First-principles data

At the r2SCAN meta-GGA level, the (10-10) surface of La3Pt2NiIn3 in P-62m (13.1 Å film) shows a calculated band gap E_g of 0.00 eV.
According to HSE06 hybrid DFT, WYB4 in Pbam (remark: doubtful: the k-points may have missed a band edge, or a crossing of bands) has a calculated band gap E_g of 0.58 eV.
At the DFT (PBEsol) level, a (11-20)-oriented CoCuS2 surface in R-3m (5.0 Å slab) shows a calculated band gap E_g of 0.00 eV.
At the HSEsol level, the (110) surface of Y2PtAg in P4/mmm (9.9 Å film) shows a calculated band gap E_g of 0.00 eV.
At the TASK level, a sheet of ScSCl in Pmmn (1 layer) shows a calculated band gap E_g of 3.08 eV.
According to HISS, a (11-20)-oriented ordered Ga0.2Al0.8As0.2Sb0.8 surface in R3m (6.4 Å slab) has a calculated band gap E_g of 0.84 eV.
According to HISS, a slab cut parallel to the (010) plane of PdTi (thickness: approx. 11 Å, indexing: ordered cell, substitution: Au for outermost Pd) has a calculated band gap E_g of 0.00 eV.
According to HSE06 hybrid DFT, Ag5F6 in C2/m has a calculated band gap E_g of 0.00 eV.
According to HSE06 hybrid DFT, V3S4 in C2/m has a calculated band gap E_g of 0.00 eV.
At the HSEsol level, a (101)-oriented GaAuSe2 surface in P42/m (13.2 Å slab) shows a calculated band gap E_g of 3.03 eV.
According to r2SCAN meta-GGA, a slab cut parallel to the (100) plane of GaVHf (thickness: approx. 9 Å, indexing: ordered cell, substitution: Al for outermost Ga) has a calculated band gap E_g of 0.00 eV.
At the HSE06 hybrid DFT level, a (110)-oriented InScFr2Cl6 surface in Fm-3m (11.6 Å slab) shows a calculated band gap E_g of 3.49 eV.
At the DFT (PBEsol) level, a (110)-oriented Cs2SeCl6 surface in Fm-3m (14.5 Å slab) shows a calculated band gap E_g of 2.66 eV.
At the DFT (PBEsol) level, a (100)-oriented MoTaHf2Si2 surface in Pmn21 (3.5 Å slab) shows a calculated band gap E_g of 0.00 eV.
At the HSE12s level, a (100)-oriented Sn3IrLa surface in I4mm (4.8 Å slab) shows a calculated band gap E_g of 0.00 eV.
At the HSE06 hybrid DFT level, a (110)-oriented CuPdZrMg surface in F-43m (9.1 Å slab) shows a calculated band gap E_g of 0.00 eV.
At the HISS level, AgZr5 in P4/mmm shows a calculated band gap E_g of 0.00 eV.
According to HSEsol, the (100) surface of Zr3SiN in Cmcm (5.1 Å film) has a calculated band gap E_g of 0.00 eV.
According to DFT (PBEsol), KZrO3 in C2/m (remark: doubtful: two programs disagree under PBEsol) has a calculated band gap E_g of 3.24 eV.
At the DFT-LDA level, a (100)-oriented NiTiGe2 surface in P4/nmm (3.7 Å slab) shows a calculated band gap E_g of 0.00 eV.
According to HSE06 hybrid DFT, a (010)-oriented GaY3Se2 surface in Immm (8.6 Å slab) has a calculated band gap E_g of 0.00 eV.
At the vdW-DF3-opt2 level, a two-dimensional (2D) nanosheet of BiZnMg in C2/m (N = 3 layers) shows a calculated band gap E_g of 0.00 eV.
According to PBEsol+DMFT, a two-dimensional (2D) nanosheet of SnVS2Se2 in P2/m (N = 2 layers) has a calculated band gap E_g of 0.00 eV.
At the HISS level, RhNb5Ta4 in P4/mmm shows a calculated band gap E_g of 0.00 eV.
At the HISS level, a (101)-oriented In4AuPd surface in P4/mmm (3.7 Å slab) shows a calculated band gap E_g of 0.00 eV.
According to HISS, Pt5Zn3V in Imm2 (remark: doubtful: it relaxed to a cell whose proportions differ from the given one's by over 8%) has a calculated band gap E_g of 0.00 eV.
At the HSE12s level, a (100) film of WPd3 (about 9 Å thick ({0001} on the underlying hexagonal axes), with Ni for the outermost Pd) shows a calculated band gap E_g of 0.00 eV.
At the r2SCAN meta-GGA level, a (11-20)-oriented SnSrS3 surface in R-3 (10.2 Å slab) shows a calculated band gap E_g of 1.44 eV.
At the r2SCAN meta-GGA level, a slab cut parallel to the (100) plane of CuPtZr4 (thickness ≈ 10 Å, Nb substituted for the outermost Zr) shows a calculated band gap E_g of 0.00 eV.
According to HSE06 hybrid DFT, a (110)-oriented LaMg4Ba3 surface in P4/mmm (5.9 Å slab) has a calculated band gap E_g of 0.00 eV.
According to r2SCAN+rVV10, the (010) surface of MnCr2TaO8 in Cmmm (9.6 Å film) (remark: not the ground state) has a calculated band gap E_g of 0.00 eV.
According to HSE06 hybrid DFT, a (110)-oriented Pt2Co surface in I4/mmm (7.6 Å slab) has a calculated band gap E_g of 0.00 eV.